DFT results

With PBEsol on r2SCAN+rVV10 geometries, we obtain for a substrate-free ZrO2 film 6 cation layers thick, cut parallel to the (001) plane of the tetragonal P42/nmc crystal (HF adsorbed on both surfaces at 1 per 26 Å² each, indexed to lattice parameters 3.6, 3.6 and 5.2 Å) (remark: not checked against measurements; the film left that phase as it relaxed, and what it became depends on the search; sensitive to the arrangement of H) a size of the vacuum-level shift from one face to the other of 0.00 eV.
Calculations on iron at an interstitial site in β-silicon nitride (charge 0, spin 1, about S6 symmetry, nucleus: Si with 4 N at 1.73 to 1.75 Å, 2.77 Å from the atom with the most spin, mean of 6 alike) with hybrid DFT (HSE06) yield a net spin within the atom's Voronoi cell of -0.017 electrons, a net p-electron spin within the atom's projector augmented-wave sphere of -0.004 electrons and a d-orbital spin population in the atom's PAW sphere of -0.003 electrons.
With r2SCAN+rVV10, we obtain for the etch step *AlF + *N + HF(g) + H2O(g) → *AlF-F + *N-H + H2O(g) (HF splitting its H-F bond over AlF and N, with H2O as the proton's relay) on AlN(0001), with three F for every four top Al atoms (initial-state bond distances from one N at the site to Al: 1.91, 1.93, 1.94 and 1.95 Å, surface cell of 1.00 nm²) (remark: not checked against measurements; other bonds change too; the polar slab has an unscreened field; the product isn't quite the equation's) an overall reaction energy (isolated reactants to isolated products) of -0.58 eV and an E(adsorbed products) − E(separated reactants) of -3.18 eV.
Calculations on gaseous NiCl2(NCMe) (name: (acetonitrile)dichloronickel) with binary-encounter-Bethe (BEB) theory on Hartree-Fock orbitals with an ωB97M-V threshold (remark: not checked against measurements; Hartree-Fock's electronic state may differ from DFT's) yield a maximum total electron-impact ionization cross section of 14.7 Å² and an electron impact energy at maximum σ_ion of 78 eV.